DFT results

formula, system, method, remark, ¹⁷O QCC (C_Q) [MHz], EFG asymmetry parameter η
low-density amorphous InGaZnO4 (4.75 g/cm³), "O atom (bonded to 1 In, 2 Ga and 1 Zn; to 1 In and 2 Ga without the defect; 3.03 Å from the defect) at an O vacancy (charge +2; the missing O was bonded to 1 In and 2 Ga; nearest metals In at 2.5 Å, Ga at 2.6 Å, Ga at 2.8 Å, Zn at 3.3 Å and Zn at 3.3 Å)", r2SCAN meta-GGA, such values missed their lab check; a learned potential made the glass, -3.89, 0.78